Computed values

| Crystal | Symmetry | System | Theory | Remark | Result |
|---|---|---|---|---|---|
| H at an interstitial site in amorphous In-Sn-Zn oxide (In:Sn:Zn = 3:1:2 at. ratio) | - | averaged over samples | HISS + transition-state theory with r2SCAN prefactors | a learned potential made the glass; the activation energy is too high, to judge by measurements on In-Ga-Zn oxides | log D (base 10, D in cm²/s) at 100 °C with E_F pinned at the CBM and trapping in the -1 charge state -17.3; log D (base 10, D in cm²/s) at 200 °C with E_F pinned at the CBM and trapping in the -1 charge state -14.0; log D (base 10, D in cm²/s) at 300 °C with E_F pinned at the CBM and trapping in the -1 charge state -11.9; log D (base 10, D in cm²/s) at 400 °C with E_F pinned at the CBM and trapping in the -1 charge state -10.4 |
| C (carbon) | Fd-3m, cubic | Sb–vacancy pair moving on the C sublattice, path: the lowest for long-range travel, charge -1 | r2SCAN | depends on the cell's size; this method missed its lab check | activation volume for migration (positive when the barrier increases with pressure) 6.0 Å^3; lowest slope of migration energy vs. tensile biaxial strain in the (001) plane among hop orientations -501 meV/%; rate of change of the diffusion barrier with equibiaxial tensile strain in the (001) plane, highest value over orientations 96 meV/%; lowest (signed) strain coefficient of the migration energy among orientations, under uniaxial tension along [110] -247 meV/%; highest change in migration barrier per unit tensile strain over all orientations, uniaxial stress along [110] 336 meV/% |
| second transition state in the aqueous cleavage of the Si-N bond of SiF2-NH in the ring SiF2NH(SiH2NH) (a cluster model of silicon nitride) by HF2⁻ | - | 3 further explicit waters, etchant at 1 mol/L, associative path; at this point: 2 H transfers | B3LYP-D4/C-PCM | - | Si–N(leaving group) distance 1.735 angstrom; imaginary frequency magnitude 970 cm^-1 |
| 4H-silicon carbide | P63mc, hexagonal | Cl incorporated on the C sublattice complexed with B incorporated on the Si sublattice, lowest-energy configuration for each charge state | HSE06 | not checked against measurements | ΔV_rel (q = +1, E_F = E_V) 4.2 Å^3; relaxation volume for q = +1, E_F at the CBM 4.6 Å^3; strain derivative of the defect formation energy, dE_f/dε, for biaxial tension in the (001) plane, q = +1, E_F at the VBM -183 meV/%; dE_f/dε for uniaxial stress ∥ [100] (ε > 0 in tension, q = +1, E_F = E_VBM, min. over orientations) -99 meV/%; strain coefficient of the formation energy (tension positive) for uniaxial loading along [100] with free lateral relaxation, most positive over orientations, charge +1, Fermi level at E_V -38 meV/% |
| the reaction Ni(cyclo[C(CHCH3)CHCHCHCH])(EtCp)* → Ni(EtCp)* + cyclo[C(CHCH3)CHCHCHCH]* on Ni(111) | - | - | harmonic transition-state theory on RPBE//rev-vdW-DF2 | an adsorbate's ring lies on the surface, and has nearly left its metal | log₁₀ of the forward rate constant k_f (s⁻¹) at 200 °C 11.9; log₁₀ of the forward rate constant k_f (s⁻¹) at 300 °C 12.1; log₁₀ of the forward rate constant k_f (s⁻¹) at 400 °C 12.3 |
| SiH3N(CH3)2* → N(CH3)2* + SiH3* on tetragonal WSi2(112) (Si-terminated) with 18.5 W/nm² preadsorbed | - | lateral cell area: 1.24 nm² | r2SCAN+rVV10//rev-vdW-DF2 | the same calculation in rev-vdW-DF2 missed its lab check on clean surfaces' barriers; the barrier may be too high, as the path starts above the reactants' lowest state; the layer is metastable; it binds differently on the clean surface; further bonds break past the saddle | change in transition-state energy from the clean surface, with both energies relative to the gas -2.65 eV |
| (0001) face of ruthenium with 25% of its hcp hollows filled by oxygen in a 2×2 superstructure | - | Cl atom (bonded to W, and to Ru of the surface; one of 2 alike) of intact adsorbed WCl5, θ = 0.99 nm⁻² | RPBE ΔSCF on r2SCAN+rVV10 geometries | its lab check passed, but had no case like this | E_B(Cl 2p3/2) (E_F = 0, calibrated to one experimental line) 198.58 eV |
| Si(111), with one H on each top Si atom | - | recoil ejection of SiH from the surface, kick 50° from the outward normal at a random open azimuth to the group SiH as a whole, which has 3 Si-Si bonds to the surface and whose Si lies 1.50 Å below the highest atom, 1.15 nm² cell at 0 K | r2SCAN+rVV10 on r2SCAN geometries | the same calculation in r2SCAN missed its lab check on differences between elements' cohesive energies | ΔE for removal of neutral SiH to infinity (all atoms frozen) 7.11 eV |
| amorphous indium gallium oxide with an atomic In:Ga ratio of 2:1 | - | O atom (bonded to 3 In and 1 Ga; to 2 In and 1 Ga without the defect; 3.42 Å from the defect) at an O vacancy holding one H (charge -1; as H on metal; the missing O was bonded to 3 In and 1 Ga; nearest metals In at 1.9 Å, Ga at 2.1 Å, In at 2.1 Å, In at 2.6 Å and In at 3.3 Å) | r2SCAN | such values missed their lab check; a learned potential made the glass; the structure isn't a minimum in HSE06; it may ionize in a larger cell; metals trap two of the electrons, and in HSE06 such forms are almost never as stable as charge +1 | ¹⁷O QCC (C_Q) 2.95 MHz; quadrupolar asymmetry 0.50 |
| LaSi2 | I41/amd | antisite disorder, long-range order parameter 0.74, where 1 is ordered and 0 random | PBEsol | from only two cells; the lattice partly rebuilt itself on relaxing; a cell changed shape, which a film might not allow; not fully relaxed | d_min(La–La) 2.99 angstrom; closest La···Si contact 2.71 angstrom; d_min(Si–Si) 2.27 angstrom |
| borophosphosilicate glass with three B and two P to 14 Si (modelled as Si28B6P4O75) | - | reaction B-O + H2S → B-SH + H-O of one molecule with one B-O bond, at one 1.36 Å bond picked as typical, with the attacked B bonded to 3 O, and the leaving O to 1 B and 1 Si at an angle of 137° to the bond | r2SCAN+rVV10 | barely checked against measurements; the glass is a bond-switching model; probably about 0.2 eV too low, to judge by coupled cluster on molecules; the attacked bond doesn't fully break | transition-state energy relative to the gas-phase molecule and pristine glass 1.82 eV; E_TS − E(lowest state of the molecule beside the bond) 1.77 eV |
| clean rhenium (0001) surface | - | ordered monolayer of the phosphonic acid C8H19O3P (R-PO(OH)2 → RPO3H* + ½ H2, R = octyl), 1-molecule cell, 3.81 molecules/nm² | optB88-vdW on rev-vdW-DF2 geometries | not checked against measurements; noisy by about 0.05 eV | work function of the surface without the monolayer 5.26 eV |